Relaxed structures from a DFT study of interstitial Pd inside the layer in free-standing monolayer 2H-MoSe2

They can include metastable forms and reference structures, such as a clean host or a free molecule. Learned potentials proposed many of the starting structures, and made any amorphous part.

A slab (Mo36PdSe72, charge +2), relaxed in HSE06:
109
Lattice="19.6876 0 0 -9.8438 17.05 0 0 0 19" pbc="T T F"
Se -1.651 4.997 7.443
Se 4.691 15.981 7.444
Se 13.087 1.894 7.547
Se 16.453 1.866 7.524
Se 0.021 2.167 7.477
Se 14.746 4.769 7.547
Se 7.976 15.95 7.477
Se 9.806 1.902 7.616
Se 8.193 4.736 7.647
Se 11.46 4.75 7.599
Se 1.69 4.803 7.629
Se 3.313 7.584 7.642
Se 9.839 7.587 7.646
Se 13.1 7.607 7.615
Se -3.308 7.663 7.585
Se 0.029 7.658 7.598
Se 1.638 10.421 7.614
Se 4.932 10.389 7.641
Se -4.934 10.452 7.65
Se -1.65 10.451 7.62
Se 3.225 13.196 7.598
Se 6.528 13.185 7.628
Se -0.032 13.253 7.62
Se 1.553 16.084 7.586
Se 6.54 1.888 7.688
Se 4.936 4.698 7.687
Se 6.58 7.568 7.655
Se 8.243 10.427 7.687
Se 11.48 10.443 7.687
Se -3.294 13.269 7.68
Se -1.674 16.097 7.65
Se 3.27 1.806 7.801
Se -6.561 13.28 7.803
Se 9.915 13.317 7.799
Se -4.936 16.092 7.804
Se -8.199 16.101 8.019
Mo 18.343 0.777 9.038
Mo -1.602 3.246 9.124
Mo 6.232 16.815 9.125
Mo 11.484 2.839 9.235
Mo 14.758 2.846 9.154
Mo -3.292 5.746 9.204
Mo 13.127 5.685 9.235
Mo 0.001 5.767 9.239
Mo 4.85 14.166 9.239
Mo 3.221 17.028 9.205
Mo 9.825 0.003 9.27
Mo 8.205 2.848 9.306
Mo 1.653 2.951 9.305
Mo 3.296 5.705 9.309
Mo 6.572 5.683 9.316
Mo 9.846 5.682 9.284
Mo 1.657 8.55 9.277
Mo 4.938 8.516 9.304
Mo 8.208 8.517 9.315
Mo 11.48 8.521 9.305
Mo 14.754 8.54 9.269
Mo -1.64 8.554 9.255
Mo 3.268 11.339 9.277
Mo 6.551 11.343 9.308
Mo -3.269 11.363 9.309
Mo 0.002 11.365 9.277
Mo 8.114 14.143 9.303
Mo -1.631 14.199 9.31
Mo 1.615 14.193 9.256
Mo 6.611 0.008 9.358
Mo 4.935 2.826 9.377
Mo 13.142 11.322 9.357
Mo 9.864 11.364 9.377
Mo -4.853 14.169 9.419
Mo -8.092 14.191 9.584
Mo -6.49 16.963 9.584
Pd -9.282 16.727 10.105
Se 16.51 1.835 10.668
Se 13.161 1.896 10.843
Se 14.783 4.705 10.843
Se 9.875 1.901 10.922
Se -0.042 2.049 10.906
Se 11.508 4.723 10.901
Se 1.623 4.83 10.943
Se -1.665 4.9 10.929
Se 13.135 7.547 10.921
Se -3.292 7.597 10.897
Se 0.003 7.629 10.916
Se -1.62 10.408 10.939
Se 1.637 10.421 10.939
Se 0.02 13.248 10.939
Se 3.239 13.233 10.916
Se 6.472 13.23 10.942
Se 4.768 16.041 10.93
Se 1.619 16.102 10.898
Se 8.05 16.061 10.905
Se 6.609 1.912 11.007
Se 8.226 4.741 10.956
Se 4.935 4.76 10.983
Se 3.286 7.6 10.953
Se 6.571 7.573 10.969
Se 9.851 7.556 10.956
Se -4.882 10.369 10.971
Se 4.905 10.404 10.953
Se 8.19 10.397 10.982
Se 11.492 10.372 11.006
Se -3.192 13.21 11.012
Se -1.577 16.093 10.972
Se 3.262 1.969 11.054
Se -6.419 13.1 11.089
Se 9.769 13.242 11.053
Se -4.709 16.059 11.089
Se -7.647 15.782 11.557

A slab (Mo36PdSe72, charge +2, net moment 2 μB), relaxed in HSE06:
109
Lattice="19.6876 0 0 -9.8438 17.05 0 0 0 19" pbc="T T F"
Se 4.676 15.977 7.745
Se 6.612 1.909 7.849
Se 9.86 1.905 7.842
Se 0.03 2.095 7.828
Se 11.498 4.742 7.85
Se 4.965 4.769 7.847
Se 8.231 4.752 7.847
Se -1.634 4.924 7.761
Se 1.692 4.88 7.806
Se -3.301 7.621 7.846
Se 0.013 7.643 7.845
Se 3.311 7.619 7.843
Se 6.587 7.589 7.842
Se 9.856 7.583 7.846
Se 13.123 7.578 7.843
Se -4.923 10.417 7.842
Se -1.645 10.423 7.838
Se 1.623 10.416 7.835
Se 4.91 10.402 7.841
Se 8.202 10.414 7.845
Se -6.494 13.229 7.818
Se -3.251 13.235 7.846
Se -0.019 13.24 7.836
Se 3.202 13.194 7.836
Se 6.469 13.201 7.833
Se 7.967 16.001 7.824
Se -4.751 16.056 7.782
Se -1.604 16.093 7.837
Se 1.571 16.079 7.84
Se 16.47 1.822 7.924
Se 3.348 1.921 7.894
Se 13.122 1.886 7.851
Se 14.776 4.726 7.854
Se 11.482 10.421 7.852
Se 9.832 13.277 7.869
Se -7.989 16.018 7.889
Mo 9.834 0.005 9.5
Pd 1.004 0.488 9.506
Mo 18.25 0.719 9.501
Mo 11.496 2.84 9.5
Mo 14.755 2.829 9.5
Mo 4.992 2.88 9.501
Mo 8.239 2.855 9.501
Mo 1.705 3.097 9.502
Mo -1.619 3.218 9.501
Mo -3.275 5.73 9.5
Mo 3.317 5.74 9.501
Mo 6.594 5.708 9.501
Mo 9.863 5.694 9.5
Mo 13.141 5.687 9.5
Mo 0.024 5.761 9.501
Mo 4.945 8.533 9.501
Mo 8.216 8.53 9.501
Mo 11.492 8.526 9.5
Mo 14.75 8.539 9.5
Mo -1.646 8.551 9.5
Mo 1.655 8.552 9.5
Mo 3.251 11.33 9.5
Mo 6.537 11.339 9.5
Mo -6.547 11.366 9.5
Mo -3.277 11.351 9.5
Mo -0.012 11.358 9.5
Mo 9.833 11.363 9.501
Mo -8.107 14.091 9.502
Mo 4.806 14.144 9.5
Mo 8.076 14.118 9.501
Mo -4.868 14.2 9.501
Mo -1.627 14.199 9.5
Mo 1.597 14.179 9.5
Mo 6.155 16.762 9.5
Mo -6.243 16.965 9.502
Mo -3.213 17.039 9.501
Mo 3.196 17.014 9.5
Se 16.469 1.824 11.076
Se 3.348 1.921 11.11
Se 13.122 1.886 11.149
Se 14.776 4.727 11.146
Se 11.482 10.421 11.149
Se 9.831 13.277 11.132
Se -7.985 16.016 11.117
Se 6.613 1.909 11.153
Se 9.86 1.905 11.158
Se 0.029 2.096 11.176
Se 11.498 4.742 11.15
Se 4.965 4.769 11.155
Se 8.231 4.752 11.154
Se -1.635 4.925 11.24
Se 1.691 4.881 11.197
Se -3.301 7.62 11.154
Se 0.012 7.643 11.156
Se 3.311 7.62 11.158
Se 6.587 7.589 11.159
Se 9.856 7.583 11.155
Se 13.123 7.578 11.157
Se -4.922 10.416 11.158
Se -1.645 10.423 11.163
Se 1.623 10.416 11.165
Se 4.91 10.403 11.16
Se 8.202 10.414 11.156
Se -6.493 13.228 11.183
Se -3.25 13.235 11.155
Se -0.019 13.24 11.164
Se 3.202 13.194 11.165
Se 6.469 13.201 11.167
Se 7.966 16.001 11.178
Se -4.75 16.055 11.22
Se -1.604 16.093 11.164
Se 1.572 16.079 11.16
Se 4.676 15.977 11.255

A slab (Mo36PdSe72, charge +1, net moment 1 μB), relaxed in HSE06:
109
Lattice="19.6876 0 0 -9.8438 17.05 0 0 0 19" pbc="T T F"
Se -1.649 4.996 7.443
Se 4.706 15.974 7.449
Se 13.095 1.891 7.546
Se 16.457 1.863 7.528
Se 0.035 2.174 7.483
Se 14.749 4.765 7.546
Se 8.014 15.947 7.489
Se 9.81 1.901 7.613
Se 8.194 4.736 7.644
Se 11.463 4.748 7.598
Se 1.69 4.81 7.628
Se 3.308 7.585 7.635
Se 9.839 7.589 7.645
Se 13.1 7.606 7.613
Se -3.309 7.661 7.582
Se 0.026 7.659 7.593
Se -1.652 10.449 7.614
Se 1.633 10.418 7.608
Se 4.923 10.383 7.635
Se -4.934 10.45 7.647
Se 3.218 13.191 7.591
Se 6.511 13.173 7.605
Se -0.034 13.251 7.613
Se -1.672 16.096 7.645
Se 1.56 16.081 7.581
Se 6.538 1.888 7.687
Se 4.933 4.698 7.687
Se 6.578 7.569 7.653
Se 8.234 10.432 7.683
Se 11.475 10.447 7.689
Se -3.292 13.267 7.676
Se 3.264 1.801 7.808
Se -6.55 13.277 7.794
Se 9.941 13.328 7.814
Se -4.94 16.091 7.806
Se -8.179 16.089 8.002
Mo 18.369 0.779 9.042
Mo -1.601 3.243 9.122
Mo 6.255 16.807 9.127
Mo 11.489 2.836 9.232
Mo 14.764 2.843 9.153
Mo -3.292 5.747 9.201
Mo 13.13 5.684 9.232
Mo -0.001 5.773 9.236
Mo 1.612 14.188 9.248
Mo 4.837 14.155 9.233
Mo 3.226 17.024 9.2
Mo 9.83 0 9.263
Mo 8.207 2.847 9.302
Mo 1.655 2.965 9.31
Mo 3.296 5.714 9.306
Mo 6.573 5.682 9.312
Mo 9.847 5.682 9.28
Mo 1.653 8.549 9.272
Mo 4.929 8.513 9.298
Mo 8.207 8.52 9.311
Mo 11.483 8.52 9.302
Mo 14.755 8.538 9.265
Mo -1.641 8.554 9.25
Mo 3.26 11.335 9.27
Mo 6.534 11.335 9.303
Mo -3.267 11.359 9.304
Mo -0.002 11.363 9.27
Mo 8.078 14.108 9.298
Mo -1.628 14.197 9.303
Mo 6.616 0.006 9.353
Mo 4.933 2.827 9.377
Mo -6.539 11.324 9.355
Mo 9.853 11.363 9.372
Mo -4.85 14.163 9.414
Mo -8.062 14.176 9.578
Mo -6.486 16.966 9.587
Pd -9.253 16.761 10.12
Se 16.516 1.827 10.666
Se 13.167 1.89 10.839
Se 14.786 4.702 10.84
Se 9.879 1.898 10.915
Se -0.031 2.073 10.91
Se 11.51 4.721 10.896
Se 1.625 4.845 10.942
Se -1.664 4.9 10.924
Se 13.136 7.547 10.917
Se -3.292 7.596 10.892
Se 0 7.631 10.911
Se 3.282 7.604 10.95
Se 9.851 7.559 10.95
Se -1.621 10.407 10.933
Se 1.631 10.42 10.933
Se 4.894 10.399 10.947
Se 0.019 13.246 10.932
Se 3.231 13.227 10.909
Se 4.774 16.031 10.918
Se 1.623 16.098 10.89
Se 8.077 16.059 10.883
Se 6.61 1.91 11
Se 8.227 4.741 10.951
Se 4.934 4.763 10.977
Se 6.569 7.575 10.961
Se -4.881 10.367 10.966
Se 8.18 10.401 10.975
Se 11.488 10.376 10.997
Se -3.188 13.207 11.005
Se 6.454 13.217 10.954
Se 9.789 13.251 11.039
Se -1.572 16.091 10.965
Se 3.261 1.97 11.054
Se -6.405 13.097 11.091
Se -4.705 16.056 11.083
Se -7.635 15.781 11.557

A slab (Mo36PdSe72, charge +1, net moment 1 μB), relaxed in HSE06:
109
Lattice="19.6876 0 0 -9.8438 17.05 0 0 0 19" pbc="T T F"
Se 4.653 15.969 7.747
Se 9.862 1.904 7.845
Se 0.041 2.055 7.833
Se 4.97 4.776 7.85
Se 8.234 4.757 7.848
Se -1.626 4.908 7.765
Se 1.696 4.858 7.812
Se -3.297 7.613 7.848
Se 0.015 7.631 7.845
Se 3.311 7.617 7.841
Se 6.59 7.598 7.845
Se 9.858 7.593 7.846
Se 13.124 7.583 7.846
Se -4.92 10.418 7.843
Se -1.645 10.416 7.839
Se 1.62 10.408 7.836
Se 4.907 10.404 7.84
Se 8.203 10.432 7.848
Se -6.493 13.237 7.832
Se -3.247 13.234 7.844
Se -0.022 13.232 7.836
Se 3.191 13.185 7.833
Se 6.465 13.21 7.845
Se 7.927 16.001 7.812
Se -4.744 16.065 7.797
Se -1.6 16.087 7.834
Se 1.563 16.072 7.84
Se 16.463 1.818 7.925
Se 3.377 1.934 7.884
Se 6.623 1.909 7.85
Se 13.119 1.883 7.852
Se 11.499 4.746 7.851
Se 14.778 4.724 7.856
Se 11.48 10.435 7.855
Se 9.838 13.302 7.866
Se -7.964 16.031 7.871
Mo 9.832 -0.001 9.5
Pd 0.983 0.444 9.501
Mo 18.236 0.698 9.5
Mo 11.497 2.843 9.5
Mo 14.753 2.826 9.5
Mo 5.004 2.885 9.5
Mo 8.246 2.861 9.5
Mo 1.735 3.063 9.5
Mo -1.61 3.195 9.5
Mo -3.27 5.722 9.5
Mo 3.318 5.746 9.5
Mo 6.6 5.715 9.5
Mo 9.866 5.702 9.5
Mo 13.143 5.689 9.5
Mo 0.025 5.752 9.5
Mo -1.642 8.544 9.5
Mo 1.656 8.546 9.5
Mo 4.941 8.537 9.5
Mo 8.22 8.543 9.5
Mo 11.492 8.535 9.5
Mo 14.754 8.539 9.5
Mo 3.246 11.326 9.5
Mo 6.531 11.341 9.5
Mo -6.543 11.368 9.5
Mo -3.273 11.35 9.5
Mo -0.013 11.352 9.5
Mo 9.833 11.389 9.5
Mo -8.115 14.131 9.5
Mo 4.778 14.142 9.5
Mo 8.087 14.141 9.5
Mo -4.853 14.2 9.5
Mo -1.624 14.194 9.5
Mo 1.59 14.17 9.5
Mo 6.136 16.757 9.5
Mo -6.263 16.991 9.5
Mo -3.192 17.036 9.5
Mo 3.181 17.01 9.5
Se 16.463 1.818 11.075
Se 3.377 1.934 11.116
Se 6.624 1.909 11.15
Se 13.119 1.883 11.148
Se 11.499 4.746 11.149
Se 14.778 4.724 11.144
Se 11.48 10.435 11.145
Se 9.838 13.302 11.135
Se -7.963 16.03 11.131
Se 9.862 1.904 11.155
Se 0.04 2.055 11.168
Se 4.97 4.776 11.151
Se 8.234 4.757 11.152
Se -1.626 4.908 11.235
Se 1.696 4.859 11.189
Se -3.297 7.613 11.152
Se 0.015 7.631 11.155
Se 3.311 7.618 11.159
Se 6.59 7.598 11.155
Se 9.858 7.593 11.154
Se 13.124 7.583 11.154
Se -4.92 10.418 11.157
Se -1.645 10.416 11.161
Se 1.62 10.408 11.164
Se 4.907 10.404 11.16
Se 8.203 10.432 11.152
Se -6.493 13.237 11.169
Se -3.247 13.234 11.156
Se -0.022 13.232 11.164
Se 3.191 13.185 11.167
Se 6.465 13.21 11.155
Se 7.927 16.001 11.189
Se -4.744 16.064 11.203
Se -1.6 16.087 11.166
Se 1.563 16.073 11.16
Se 4.652 15.969 11.253

A slab (Mo36PdSe72, net moment 2 μB), relaxed in HSE06:
109
Lattice="19.6876 0 0 -9.8438 17.05 0 0 0 19" pbc="T T F"
Se 13.097 1.891 7.546
Se 16.463 1.862 7.549
Se 0.035 2.138 7.513
Se 14.754 4.762 7.546
Se -1.64 4.992 7.452
Se 4.702 15.975 7.452
Se 8.011 15.951 7.513
Se 9.81 1.902 7.607
Se 8.189 4.737 7.641
Se 11.463 4.749 7.595
Se 1.684 4.815 7.617
Se 3.307 7.591 7.633
Se 9.836 7.589 7.641
Se 13.102 7.603 7.607
Se -3.303 7.66 7.576
Se 0.028 7.666 7.588
Se -4.928 10.447 7.636
Se 1.636 10.422 7.604
Se 4.924 10.39 7.633
Se -1.647 10.451 7.605
Se 3.219 13.194 7.588
Se 6.516 13.184 7.617
Se -0.03 13.251 7.605
Se -1.667 16.095 7.636
Se 1.559 16.081 7.576
Se 6.536 1.89 7.684
Se 4.923 4.705 7.682
Se 6.573 7.571 7.652
Se 8.23 10.434 7.681
Se 11.476 10.445 7.684
Se -3.286 13.264 7.666
Se 3.274 1.777 7.81
Se -6.543 13.271 7.784
Se 9.942 13.325 7.809
Se -4.921 16.081 7.784
Se -8.166 16.081 7.999
Mo 18.356 0.77 9.086
Mo -1.595 3.246 9.142
Mo 6.236 16.809 9.142
Mo 11.487 2.837 9.228
Mo 14.761 2.845 9.158
Mo 13.13 5.684 9.227
Mo -3.291 5.753 9.199
Mo -0.004 5.792 9.236
Mo -1.638 8.562 9.244
Mo 1.611 14.188 9.244
Mo 4.827 14.158 9.236
Mo 3.217 17.023 9.199
Mo 9.829 0 9.257
Mo 8.208 2.846 9.295
Mo 1.67 2.988 9.308
Mo 3.292 5.725 9.303
Mo 6.567 5.683 9.307
Mo 9.845 5.683 9.274
Mo -4.929 8.538 9.257
Mo 4.926 8.522 9.295
Mo 8.206 8.521 9.307
Mo 11.483 8.518 9.295
Mo 1.653 8.557 9.268
Mo -6.53 11.319 9.344
Mo 3.261 11.34 9.268
Mo 6.532 11.337 9.303
Mo -3.262 11.358 9.294
Mo 0 11.367 9.263
Mo 8.091 14.109 9.307
Mo -1.623 14.196 9.294
Mo -3.223 17.046 9.344
Mo 4.931 2.836 9.367
Mo 9.853 11.362 9.367
Mo -4.84 14.161 9.403
Mo -8.057 14.158 9.568
Mo -6.446 16.947 9.569
Pd -9.244 16.707 10.1
Se 16.506 1.837 10.684
Se 13.16 1.891 10.838
Se 14.786 4.708 10.838
Se 9.876 1.898 10.909
Se -0.05 2.065 10.9
Se 8.223 4.74 10.943
Se 11.508 4.723 10.889
Se -1.661 4.919 10.924
Se 13.138 7.548 10.909
Se -3.289 7.602 10.886
Se 0.001 7.644 10.909
Se 3.281 7.611 10.946
Se 9.85 7.559 10.943
Se -1.619 10.411 10.926
Se 1.631 10.425 10.928
Se 4.893 10.404 10.946
Se 0.018 13.247 10.926
Se 3.226 13.228 10.909
Se 4.755 16.029 10.924
Se 1.616 16.097 10.886
Se 8.033 16.061 10.899
Se 3.271 1.941 11.038
Se 6.605 1.909 10.987
Se 4.925 4.765 10.972
Se 1.621 4.85 10.952
Se 6.566 7.576 10.954
Se -4.875 10.365 10.957
Se 8.18 10.402 10.971
Se 11.493 10.376 10.986
Se -3.183 13.204 10.994
Se 6.454 13.221 10.952
Se 9.798 13.246 11.038
Se -1.57 16.09 10.957
Se -6.397 13.091 11.08
Se -4.691 16.045 11.08
Se -7.624 15.768 11.548

A slab (Mo36PdSe72), relaxed in HSE06:
109
Lattice="19.6876 0 0 -9.8438 17.05 0 0 0 19" pbc="T T F"
Se -1.639 4.991 7.441
Se 4.703 15.974 7.441
Se 13.101 1.89 7.537
Se 16.467 1.86 7.52
Se 0.062 2.161 7.478
Se 14.758 4.76 7.537
Se 8.006 15.917 7.479
Se 9.812 1.9 7.608
Se 8.193 4.734 7.64
Se 11.467 4.746 7.592
Se 1.694 4.828 7.61
Se 3.308 7.597 7.627
Se 9.84 7.587 7.64
Se 13.104 7.603 7.608
Se -3.303 7.661 7.573
Se 0.027 7.667 7.584
Se 1.632 10.425 7.6
Se 4.92 10.387 7.627
Se -4.934 10.452 7.64
Se -1.651 10.453 7.606
Se 3.218 13.194 7.584
Se 6.511 13.169 7.61
Se -0.034 13.254 7.606
Se -1.675 16.097 7.64
Se 1.558 16.08 7.573
Se 6.533 1.888 7.683
Se 4.925 4.699 7.684
Se 6.576 7.569 7.651
Se 8.236 10.434 7.684
Se 11.475 10.447 7.683
Se -3.292 13.267 7.667
Se 3.263 1.778 7.809
Se -6.56 13.286 7.797
Se 9.936 13.333 7.809
Se -4.942 16.088 7.797
Se -8.136 16.063 7.937
Mo 18.397 0.747 9.016
Mo 14.778 2.835 9.143
Mo -1.584 3.222 9.112
Mo 6.263 16.812 9.112
Mo 11.494 2.834 9.224
Mo -3.285 5.748 9.191
Mo 13.136 5.679 9.224
Mo 0.002 5.784 9.225
Mo -1.638 8.561 9.241
Mo 1.611 14.189 9.241
Mo 4.836 14.157 9.225
Mo 3.224 17.021 9.19
Mo 6.613 0.003 9.347
Mo 9.831 -0.002 9.256
Mo 8.208 2.845 9.295
Mo 1.666 2.99 9.294
Mo 3.291 5.732 9.297
Mo 6.571 5.681 9.306
Mo 9.85 5.68 9.274
Mo -4.927 8.537 9.256
Mo 4.928 8.522 9.292
Mo 8.209 8.518 9.306
Mo 11.484 8.518 9.296
Mo 1.653 8.559 9.264
Mo 3.258 11.339 9.264
Mo 6.525 11.334 9.297
Mo 13.148 11.321 9.348
Mo -3.266 11.361 9.296
Mo -0.002 11.368 9.262
Mo 8.09 14.112 9.294
Mo -1.628 14.198 9.296
Mo 4.925 2.825 9.369
Mo 9.859 11.371 9.369
Mo -4.845 14.164 9.405
Mo -8.083 14.183 9.575
Mo -6.481 16.956 9.575
Pd -9.279 16.724 10.137
Se 16.534 1.821 10.649
Se 13.175 1.888 10.829
Se 14.797 4.696 10.829
Se 9.881 1.897 10.906
Se -0.011 2.053 10.875
Se 8.226 4.738 10.942
Se 11.515 4.718 10.887
Se -1.656 4.896 10.905
Se 1.627 4.856 10.938
Se 13.141 7.544 10.907
Se -3.285 7.595 10.882
Se 0 7.637 10.902
Se 3.28 7.614 10.943
Se 9.853 7.556 10.943
Se -1.621 10.41 10.925
Se 1.629 10.427 10.926
Se 4.89 10.402 10.944
Se 0.018 13.249 10.925
Se 3.231 13.232 10.902
Se 6.453 13.213 10.938
Se 4.777 16.037 10.905
Se 8.062 16.035 10.875
Se 1.624 16.098 10.882
Se 6.603 1.91 10.99
Se 3.252 1.952 11.037
Se 4.924 4.764 10.966
Se 6.567 7.575 10.953
Se -4.879 10.367 10.957
Se 8.18 10.403 10.967
Se 11.491 10.375 10.99
Se -3.188 13.207 10.997
Se 9.78 13.255 11.038
Se -1.574 16.092 10.957
Se -6.412 13.102 11.074
Se -4.709 16.052 11.075
Se -7.634 15.773 11.559

A slab (Mo36PdSe72, charge -1, net moment 1 μB), relaxed in r2SCAN+rVV10:
109
Lattice="19.822 0 0 -9.911 17.1663 0 0 0 19" pbc="T T F"
Se 0.122 2.23 7.37
Se -1.629 4.954 7.438
Se 8.072 15.963 7.402
Se 16.654 1.828 7.525
Se 9.886 1.905 7.542
Se 13.226 1.885 7.487
Se 11.553 4.765 7.516
Se 14.887 4.764 7.474
Se 13.204 7.643 7.519
Se -3.306 7.696 7.498
Se 0.031 7.698 7.538
Se -4.964 10.526 7.543
Se -1.655 10.529 7.536
Se -0.026 13.355 7.548
Se 4.837 16.117 7.464
Se 1.605 16.195 7.527
Se 6.569 1.908 7.63
Se 4.954 4.74 7.64
Se 1.71 4.841 7.611
Se 8.244 4.762 7.579
Se 3.326 7.64 7.594
Se 6.61 7.618 7.601
Se 9.901 7.631 7.567
Se 1.653 10.499 7.558
Se 4.953 10.461 7.591
Se 8.275 10.492 7.62
Se 11.548 10.507 7.596
Se 3.267 13.307 7.551
Se 6.557 13.258 7.578
Se -3.334 13.382 7.593
Se -1.699 16.216 7.572
Se -6.638 13.406 7.695
Se 9.983 13.381 7.729
Se 3.291 1.822 7.771
Se -5.066 16.235 7.752
Se -8.517 16.348 8.051
Mo 18.949 0.544 8.836
Mo 14.905 2.838 9.114
Mo -1.578 3.126 9.113
Mo 13.234 5.71 9.147
Mo -3.301 5.781 9.136
Mo 6.457 16.983 9.132
Mo 11.583 2.848 9.161
Mo 8.269 2.86 9.239
Mo 9.923 5.711 9.207
Mo -0.006 5.816 9.201
Mo -4.955 8.595 9.171
Mo -1.65 8.621 9.182
Mo 1.659 8.615 9.229
Mo 11.571 8.567 9.215
Mo -6.586 11.407 9.25
Mo -3.297 11.448 9.216
Mo 3.286 11.429 9.232
Mo -0.005 11.454 9.209
Mo -1.65 14.304 9.23
Mo 1.629 14.294 9.2
Mo 4.895 14.268 9.209
Mo 3.277 17.143 9.161
Mo -0.011 17.163 9.199
Mo 6.631 0.002 9.286
Mo 4.966 2.864 9.337
Mo 1.674 2.97 9.299
Mo 6.619 5.718 9.263
Mo 3.325 5.769 9.28
Mo 4.959 8.578 9.26
Mo 8.265 8.568 9.251
Mo 6.579 11.406 9.265
Mo 9.92 11.418 9.301
Mo 8.166 14.189 9.261
Mo -4.924 14.277 9.332
Mo -8.18 14.246 9.498
Mo -6.595 17.133 9.56
Se 16.596 1.874 10.689
Pd -9.363 17.072 10.681
Se 13.267 1.908 10.792
Se 11.607 4.749 10.822
Se 14.896 4.737 10.775
Se 13.242 7.593 10.83
Se -3.313 7.652 10.821
Se 1.644 16.215 10.842
Se 6.658 1.914 10.945
Se 9.958 1.907 10.852
Se -0.078 2.201 10.927
Se 4.975 4.804 10.95
Se 8.298 4.765 10.893
Se -1.691 4.908 10.855
Se 1.638 4.889 10.922
Se 6.621 7.625 10.916
Se 9.937 7.602 10.879
Se -0.016 7.692 10.869
Se 3.298 7.672 10.922
Se -4.923 10.445 10.872
Se 11.587 10.436 10.914
Se -1.649 10.494 10.864
Se 1.631 10.508 10.888
Se 4.926 10.477 10.916
Se 8.249 10.457 10.927
Se -3.241 13.312 10.922
Se 3.26 13.34 10.876
Se 6.517 13.302 10.922
Se 0.004 13.35 10.875
Se 8.127 16.122 10.869
Se -1.604 16.205 10.898
Se 4.868 16.182 10.875
Se 3.306 1.984 11.036
Se -6.485 13.186 11.005
Se 9.848 13.312 10.99
Se -4.793 16.173 11.022
Se -7.676 15.794 11.63

A slab (Mo36PdSe72, charge -1, net moment 1 μB), relaxed in r2SCAN+rVV10:
109
Lattice="19.822 0 0 -9.911 17.1663 0 0 0 19" pbc="T T F"
Se -1.654 5.017 7.439
Se 4.745 16.086 7.435
Se 13.195 1.902 7.531
Se 16.577 1.866 7.541
Se 0.03 2.131 7.499
Se 14.862 4.79 7.531
Se 8.078 16.047 7.515
Se 9.884 1.914 7.593
Se 1.691 4.807 7.633
Se 8.248 4.769 7.628
Se 11.548 4.781 7.581
Se 3.322 7.627 7.618
Se 6.618 7.622 7.638
Se 9.906 7.645 7.626
Se -3.322 7.715 7.558
Se 0.03 7.707 7.574
Se 13.195 7.657 7.591
Se -4.96 10.523 7.618
Se -1.656 10.521 7.586
Se 1.646 10.488 7.586
Se 4.951 10.451 7.615
Se -0.028 13.34 7.587
Se 3.241 13.282 7.571
Se 6.54 13.261 7.583
Se -3.305 13.359 7.649
Se -1.673 16.204 7.616
Se 1.576 16.189 7.559
Se 6.586 1.904 7.673
Se 4.956 4.736 7.67
Se 8.287 10.512 7.665
Se 11.555 10.527 7.666
Se 3.31 1.798 7.787
Se -6.58 13.37 7.754
Se 10.003 13.441 7.798
Se -4.956 16.199 7.765
Se -8.237 16.199 7.991
Mo 18.502 0.766 9.095
Mo -1.607 3.261 9.14
Mo 6.284 16.928 9.136
Mo 11.572 2.855 9.219
Mo 14.87 2.856 9.151
Mo 13.225 5.725 9.218
Mo -3.308 5.8 9.191
Mo -0.013 5.822 9.23
Mo -4.959 8.6 9.245
Mo -1.646 8.621 9.234
Mo 1.623 14.282 9.233
Mo 4.862 14.251 9.224
Mo 3.246 17.134 9.189
Mo -0.009 17.164 9.247
Mo 1.685 2.939 9.319
Mo 8.272 2.866 9.288
Mo 6.615 5.722 9.3
Mo 9.916 5.724 9.266
Mo 3.309 5.755 9.3
Mo 1.664 8.61 9.259
Mo 4.953 8.572 9.286
Mo 8.262 8.585 9.297
Mo 11.565 8.584 9.284
Mo -6.572 11.407 9.331
Mo -3.28 11.437 9.282
Mo 0.001 11.442 9.252
Mo 3.28 11.412 9.256
Mo 6.567 11.412 9.289
Mo 8.112 14.184 9.289
Mo -1.629 14.294 9.283
Mo -3.238 17.157 9.333
Mo 4.965 2.856 9.364
Mo 9.922 11.453 9.354
Mo -4.873 14.263 9.392
Mo -8.086 14.273 9.547
Mo -6.465 17.105 9.558
Pd -9.24 16.919 10.106
Se 16.62 1.846 10.691
Se 13.256 1.899 10.839
Se 14.893 4.739 10.835
Se 9.95 1.909 10.906
Se -0.072 2.078 10.93
Se 8.283 4.773 10.941
Se 11.592 4.756 10.886
Se 1.628 4.854 10.94
Se -1.679 4.955 10.924
Se 9.921 7.618 10.938
Se 13.23 7.605 10.904
Se -3.308 7.661 10.884
Se 0.002 7.69 10.907
Se 3.297 7.653 10.947
Se -4.908 10.444 10.95
Se -1.629 10.483 10.922
Se 1.641 10.493 10.924
Se 4.922 10.467 10.941
Se 0.02 13.335 10.922
Se 3.247 13.315 10.903
Se 4.799 16.136 10.924
Se 8.103 16.136 10.88
Se 1.633 16.204 10.882
Se 6.656 1.919 10.984
Se 4.961 4.798 10.974
Se 6.612 7.63 10.951
Se 8.238 10.484 10.964
Se 11.571 10.461 10.98
Se -3.204 13.299 10.987
Se 6.485 13.3 10.955
Se 9.866 13.372 11.016
Se -1.577 16.198 10.954
Se 3.309 1.96 11.055
Se -6.439 13.191 11.081
Se -4.728 16.162 11.079
Se -7.693 15.875 11.565
